Computed values

Q: What does harmonic transition-state theory on RPBE//rev-vdW-DF2 give for the surface step MoCl₅* + SiI₃* → MoCl₄* + SiClI₃* at Si-terminated MoSi₂(10-11) in its hexagonal phase (remark: the surface itself rearranges; an adsorbate has partly split; the path may rise further; a much lower path may exist; only an estimate, as no saddle converged)?
A: The log10 of the forward rate coefficient in s⁻¹ per surface site at 200 °C, for unit coverages of the reactants is 0.0, the log10 of the forward rate coefficient in s⁻¹ per surface site at 300 °C, for unit coverages of the reactants is 2.3 and the log10 of the forward rate coefficient in s⁻¹ per surface site at 400 °C, for unit coverages of the reactants is 3.9.

Task: estimate the DD-r²SCAN result for substitutional P on the Al site in AlN (net magnetization 1 μB (q = +1), 0 μB (q = 0), metastable geometry for q = 0) (remark: one charge is never the lowest (negative U)).
Answer: ΔQ (+1/0) 4.26 amu^½ Å and peak atomic displacement for the +1/0 charge-state pair 0.61 Å

Q: What does DFT (r2SCAN) give for a Zn atom (neighbours O at 1.86, 1.95 and 2.10 Å; H at 1.69 Å; nearest metal Zn at 2.70 Å; 1.69 Å from the defect) at an O vacancy holding one H (charge 0; as H on metal; the missing O was bonded to 1 In and 3 Zn; nearest metals Zn at 1.9 Å, Zn at 2.1 Å, Zn at 2.3 Å, In at 2.5 Å and Ga at 3.7 Å) in amorphous InGaZnO4 (cooled at 270 K/ps) (remark: a learned potential made the glass; the structure isn't a minimum in HSE06; this form is never the stable one in HSE06)?
A: The s contribution to the local spin moment in the PAW sphere is 0.003 electrons, the l = 1 projected spin population in the atom's PAW augmentation sphere is 0.005 electrons and the net spin of d character in the atom's projector augmented-wave sphere is 0.002 electrons.

Q: What does r²SCAN+rVV10 give for AbA BcB-stacked Janus bilayer WSSe (S-W-Se/Se-W-S) (layers pressed together at 2 GPa, registry given from bottom to top, anions as capital letters) (remark: not checked against measurements)?
A: The absolute Γ-point VBM position (referenced to the vacuum above) is -5.777 eV, the VBM weight on layer 1 from the bottom is 44 %, the VBM weight on layer 2 from the bottom is 56 %, the E_CBM at wave vector 0.55 × ΓK w.r.t. the vacuum above the top surface is -4.269 eV, the layer 1 contribution to the CBM (layers counted from the bottom) is 59 % and the layer 2 contribution to the CBM (layers counted from the bottom) is 41 %.

Q: What does PBEsol on HSE06 geometries give for a pair made of substitutional Ge on the Ga site and substitutional Fe on the Ga site in monoclinic Ga₂O₃ (charge +1, spin 5/2, on the Ga site with 4 O at a mean 1.84 Å and the Ga site with 6 O at a mean 2.00 Å, about C1 symmetry, nucleus: Fe with 6 O at 1.93 to 2.22 Å, part of the defect and with the most spin)?
A: The spin density integrated over the atom's Voronoi cell is 4.050 electrons.

Task: estimate the PBEsol on HSE06 geometries result for a pair made of substitutional S on the O site and substitutional Cu on the Zn site in ZnO (charge state +1, S = 1, approximately Cs symmetry) (remark: another electronic state than HSE06's).
Answer: total spin population on the Cu atoms 0.70 electrons, total spin population on the O atoms 0.83 electrons, total spin population on the S atoms 0.31 electrons and total spin population on the Zn atoms 0.17 electrons

Task: estimate the DFT (r2SCAN) result for In-doped GaN (P63mc, 6.25% of Ga sites substituted, 2.7×10²¹ cm⁻³) (periodic charge-neutral doping, pristine r2SCAN lattice constants, SOC not included) (remark: the same calculation in HSE06 missed its lab check).
Answer: calculated ΔE_g on doping (host-like band edges) -0.138 eV

Q: What does DD-r²SCAN give for Ba on Hf's site next to Nb on Hf's site in monoclinic HfO2 [P21/c] (in its lowest form at each charge) (remark: not checked against measurements)?
A: The ΔV_rel (q = -1, E_F = E_V) is 16.2 Å³, the relaxation volume in charge state -1 with the Fermi level at the conduction band minimum is 14.9 Å³, the dE_f/dε_∥ ((001) biaxial strain, tension positive, charge state -1, E_F = E_VBM) is -362 meV/% and the rate of change of formation energy with axial tensile strain, stress applied along [100] only, charge -1, electron chemical potential at the valence band maximum is -154 meV/%.

Q: What does rev-vdW-DF2 give for the reaction Ir(acac)3* → Ir(acac)2* + acac* on Ir(111) precovered with 3.7 CH₃ per nm² (1.61 nm² cell, acac: acetylacetonate) (remark: this method missed its lab check on clean surfaces' barriers; any barrier to entering the layer is left out; DFT didn't follow the whole path)?
A: The apparent activation energy relative to the gas-phase reactant is -0.06 eV.

Task: estimate the PBEsol on r²SCAN geometries result for the recoil ejection of F from the surface of MgO(100), initially bare, with O swapped for 2 F at 2.8 nm⁻² (fluorine at a depth of 2.01 Å from the slab's highest atom, attached through 4 F–Mg bonds, recoiling perpendicularly outward, 0 K, 1.41 nm² cell) (remark: not checked against measurements).
Answer: ΔE for removal of neutral F to infinity (all atoms frozen) 7.72 eV

Task: estimate the RPBE//rev-vdW-DF2 result for the reaction SiCl2I2* → SiClI2* + Cl* on Si-terminated HfSi(210) (axes b < c < a) (remark: not checked against measurements; a pose with a barely broken bond is lower).
Answer: energy of reaction with all species adsorbed separately -1.25 eV

Q: What does r²SCAN on r²SCAN+rVV10 geometries give for a surface Si atom (bonded to 3 N, and to F of the adsorbate; 0.2 Å below the adsorbate-free surface's top heavy atom; one of 2 alike) beside reacted CHF3 (split into CHF (on N) and 2 × F (on Si)) on bare (0001) face of beta-Si₃N₄ (0.67 nm⁻² coverage) (remark: the surface is metastable, as it has a lower form; other products may be lower)?
A: The Q_Bader of Si (ground state) is 3.11 e, the Bader atomic charge q(Si) in the core-hole final state, hole charge counted is 3.16 e and the highest minus lowest initial-state Si 2p3/2 core-level shift (CLS) among like atoms is 0.12 eV.

Q: What does HSE06 on r²SCAN geometries give for a Ga atom (bonded to 4 O; 3.57 Å from the defect) at an O vacancy (charge 0; the missing O was bonded to 1 In, 1 Ga and 1 Zn; nearest metals Ga at 1.5 Å, In at 1.8 Å, Zn at 2.5 Å, Ga at 3.3 Å and Ga at 3.5 Å) in amorphous 1:4:1 indium-gallium-zinc oxide (remark: such values missed their lab check; a learned potential made the glass)?
A: The ⁷¹Ga quadrupole coupling constant (C_Q) is 28.0 MHz.

Q: What does ωB97X-D3(BJ) give for ZrHCl₃ + SiH₄ → ZrH₂Cl₂ + SiH₃Cl (gas-phase ligand exchange)?
A: The length of the new zirconium–hydrogen bond in the first reaction product is 1.83 Å, the MBO of the newly formed Zr–H bond in product 1 is 0.97, the Hirshfeld charge of Zr in the first product is 0.67 e, the newly formed Si–Cl bond distance in product 2 is 2.05 Å, the Mayer bond order between the newly bonded Si and Cl atoms in the second product is 1.13 and the Hirshfeld partial charge q(Si) in the second product is 0.34 e.

Q: What does HSE06 on r²SCAN geometries give for an O atom (bonded to 2 In and 2 Zn at 1.98 to 2.23 Å) in amorphous In-Zn oxide (In:Zn = 1:5) (defect-free, quenched sample 3) (remark: such values missed their lab check; a learned potential made the glass)?
A: The ¹⁷O quadrupolar coupling constant C_Q is 2.59 MHz.

Q: What does rev-vdW-DF2//r²SCAN+rVV10 give for the reaction Ga(CH3)3(g) + H* → Ga(CH3)2* + CH4(g) (exchange with a surface group; the molecule's C atom bonds to the surface group's H atom, and the rest of the molecule stays on the surface) at a surface P atom on H-covered GaP(001)-2×2 (one H on each dimer, 1.18 nm² cell) (remark: not checked against measurements)?
A: The activation energy with respect to the adsorbed reactant is 0.88 eV, the E_TS − E(separated reactants) is 0.11 eV and the overall energy barrier including desorption (largest rise from any state to a later one) is 0.88 eV.

Q: What does rev-vdW-DF2 give for Ni(CH₂CHCH₂)₂ on the Ni-terminated (100) surface of δ-Ni₂Si (axes b < a < c) bearing 7.6 H atoms per nm² (in-plane cell area 1.05 nm²) (remark: this method missed its lab check on clean surfaces)?
A: The E_ads (negative if bound) is -2.38 eV.

Q: What does DFT-LDA give for B1-phase AlN with Li occupying 8.33% and P occupying 8.33% of cation sites (stress-free, Al₄₀Li₄P₄N₄₈ SQS supercell, one configuration) (remark: the same calculation in r2SCAN+rVV10 missed its lab check)?
A: The energy referenced to the wurtzite polymorph is 107.8 meV per formula unit.

Q: What does r²SCAN+rVV10 give for the etch step (*GeH)(*Si)2Si(OH) + H2O(g) + H2O(g) → (*Si)2Si(OH)2 + *GeH2 + H2O(g) (H2O breaking the Si-Ge dimer bond, with a second H2O as the proton's relay) on Si0.5Ge0.5(100), with OH on each dimer's Si and H on its Ge, on alternate sides of the row (at the Si that starts bonded to O at 1.66, Si at 2.35, Si at 2.36 and Ge at 2.47 Å, whose 2.47 Å bond breaks, 1.22 nm² cell) (remark: its k-points omit Γ, so the gap may be too wide; one random arrangement of the alloy)?
A: The vacuum-aligned HOMO level of the starting slab is -4.72 eV, the vacuum-referenced lowest unoccupied eigenvalue of the slab prior to the step is -3.23 eV and the E_HOMO of the reacted slab (E_vac = 0, any gas product removed) is -4.82 eV.

Task: estimate the DFT (r2SCAN) result for a Zr atom (bonded to 7 O at 2.05 to 2.67 Å; 1.9 Å from the defect's centre; 3.5 Å into the amorphous ZrO2 from the electrode's outer plane) at an O vacancy (3.9 Å into the amorphous ZrO2 from the electrode's outer plane) in a stack of a-ZrO₂ between two TiN(001) contacts (5.2 extra O/nm²) (remark: one small model of the interface; includes a wider rearrangement of the stack; atoms move off their sites; the defect has rebonded away from its first site).
Answer: topological (Bader) charge of Zr in the ground state 2.67 e

Q: What does RPBE on r²SCAN geometries give for one impact of a neutral 50 eV Ar atom on α-quartz SiO2(0001) with 9.7 geminal silanols per nm², after 9.7 exchanges per nm² of OH for F (incident along the normal, aimed at a point 0.1 Å from the highest Si atom, on a line that passes 0.91 Å from F 1.3 Å above the top and 0.10 Å from Si at the top, slab at 0 K) (remark: not checked against measurements; one trajectory, not a mean)?
A: The E(relaxed slab) + E(departed species at rest) − E(initial slab) − E(free projectile) is 7.90 eV.

Q: What does LAK on r²SCAN geometries give for silicon-doped cubic BN (space group F-43m), 6.25% N-site substitution, 5.3×10²¹ cm⁻³ (ordered doping, neutral -43m-symmetry centers, lattice parameters constrained to undoped r2SCAN values, excluding spin-orbit coupling) (remark: not checked against measurements; another form is close in energy, and other methods may prefer it; its carriers are neither clearly free nor bound; the valence band edge is ill-defined)?
A: The energy of the lowest majority-spin VBM-derived level relative to the undoped VBM is -0.802 eV, the spectral weight of the lowest component of the split valence band maximum in the majority-spin channel is 56 %, the shift due to doping of the second-lowest majority-spin level arising from the splitting of the valence band maximum (VBM) is 1.888 eV and the share of the valence-band-edge spectral weight in its second-lowest split component (majority spin) is 37 %.

Q: What does r²SCAN-D4//ωB97X-D3(BJ) give for the gas-phase dissociation Se(NH2)(NHtBu) → Se(NH2) + NHtBu (remark: not checked against measurements)?
A: The bond dissociation energy D_0 is 1.98 eV.

Q: What does optB88-vdW//rev-vdW-DF2 give for the reaction 1/2 Pt(s) + PtF6(g) → 3/2 PtF4(s) (remark: this method missed its lab check, putting depositions too far uphill)?
A: The electronic energy of reaction is -2.51 eV, the Gibbs reaction energy at 200 °C, all gases at 1 bar each is -1.40 eV, the Gibbs reaction energy at 300 °C, all gases at 1 bar each is -1.18 eV and the Gibbs reaction energy at 400 °C, all gases at 1 bar each is -0.97 eV.